DFT results

| Crystal | Case | Functional | Remark | Result |
|---|---|---|---|---|
| HfO2:Sr (Pca2₁, 3.12% cation-site substitution, 1.56% of O sites vacant for charge balance) | clamped to the polar phase's (001) plane at +1% biaxial strain, in its own lowest orientation, one quasi-random Hf31SrO63 cell | r2SCAN+rVV10 | not checked against measurements | computed band gap (counting any defect levels) 4.17 eV |
| 6.25 cat.% La + 6.25 cat.% Gd co-doped tetragonal ZrO2 (P42/nmc) with compensating O vacancies on 3.12% of O sites | stress-free, one quasi-random Zr28La2Gd2O62 cell | r2SCAN | not checked against measurements; 4f levels left out | computed band gap (counting any defect levels) 4.39 eV |
| co-substituted orthorhombic HfO2 (space group Pbcn, No. 60) with 6.25% Nb occupancy of the cation sites and 3.12% N occupancy of the anion sites | stress-free, one quasi-random Hf30Nb2O62N2 cell | HSE06 on r2SCAN+rVV10 geometries | not checked against measurements | computed band gap (counting any defect levels) 4.87 eV |
| tetragonal (P42/nmc) ZrO2 with Gd on 3.12% of the cation sites and Nb on 3.12% of the cation sites | stress-free, one quasi-random Zr30GdNbO64 cell | HSE06 on r2SCAN+rVV10 geometries | not checked against measurements; 4f levels left out | computed band gap (counting any defect levels) 4.98 eV |
| polar Pca2₁ phase of ZrO2 with 3.12 cat.% Ga and F on 1.56% of anion sites | stress-free, one quasi-random Zr31GaO63F cell | HSE06 | not checked against measurements | computed band gap (counting any defect levels) 5.61 eV |
| polar orthorhombic (Pca21) ZrO2 with Ge on 6.25% of the cation sites | clamped to the polar phase's (001) plane at -1% biaxial strain, in its own lowest orientation, one quasi-random Zr30Ge2O64 cell | PBEsol | not checked against measurements | computed band gap (counting any defect levels) 3.63 eV |
| titanium-doped Hf0.5Zr0.5O2, monoclinic P21/c polymorph, 18.8% cation-site doping | stress-free, one quasi-random Hf13Zr13Ti6O64 cell | r2SCAN+rVV10 | not checked against measurements | computed band gap (counting any defect levels) 3.32 eV |
| cerium-doped Hf0.5Zr0.5O2 in the polar Pca2_1 phase, Ce on 6.25% of cation sites | (001) film at -1% biaxial strain, one quasi-random Hf15Zr15Ce2O64 cell | HSE06 on r2SCAN+rVV10 geometries | not checked against measurements | computed band gap (counting any defect levels) 4.06 eV |
| monoclinic ZrO2, space group P21/c, with Al on 3.12% and Ta on 3.12% of cation sites | stress-free, one quasi-random Zr30AlTaO64 cell | HSE06 on r2SCAN+rVV10 geometries | not checked against measurements | computed band gap (counting any defect levels) 5.09 eV |
| wurtzite ZnO with hafnium substituted on 2.08% of cation sites and a compensating cation-vacancy concentration of 2.08% of cation sites | stress-free, one quasi-random Zn46HfO48 cell | r2SCAN | the same calculation in HSE06 missed its lab check | computed band gap (counting any defect levels) 1.07 eV |
| layered hexagonal (held flat) GaN with Sc on 33.3% of the cation sites, with the dopants filling adjacent basal planes in turn | stress-free, Ga32Sc16N48 cell | r2SCAN | the same calculation in HSE06 missed its lab check | computed band gap (counting any defect levels) 2.00 eV |
| wurtzite GaN with Sb on 25% of the cation sites | stress-free, one quasi-random Ga36Sb12N48 cell, lowest unconstrained path found for polarization reversal in 48 formula units | HSE06 on r2SCAN+rVV10 geometries | the saddle is unconfirmed | computed band gap (at the transition state) 1.18 eV |
| La,Ge-codoped polar orthorhombic (Pca2_1) Hf0.5Zr0.5O2 with La on 6.25% and Ge on 3.12% of the cation sites and compensating vacancies on 1.56% of the O sites | stress-free, one quasi-random Zr15Hf14La2GeO63 cell, uniform polarization reversal with oxygen crossing the cation planes, through Pbcm | HSE06 on r2SCAN+rVV10 geometries | - | computed band gap (at the transition state) 5.16 eV |
| ZrO2:Ba (Pca2₁, 3.12% cation-site substitution, 1.56% of O sites vacant for charge balance) | clamped to the polar phase's (001) plane at +2% biaxial strain, in its own lowest orientation, one quasi-random Zr31BaO63 cell | r2SCAN | not checked against measurements | computed band gap (counting any defect levels) 4.23 eV |
| (Mg, H) co-doped anatase TiO2 (1 Mg_Ti + 2 H_i in 16 f.u.) | lowest arrangement found, stress-free, space group P1 | DD-PBE0 on r2SCAN+rVV10 geometries | not checked against measurements | computed band gap 3.58 eV |
| rutile TiO2 with 2 Ti replaced by Al and 1 oxygen vacancy in a supercell of 16 formula units | lowest arrangement found, (101) film clamped to the lattice of RuO2, space group P1 | r2SCAN+rVV10 | not checked against measurements; the rutile cell can't hold a distortion that may lower it; for one orientation of the dopants | computed band gap 2.35 eV |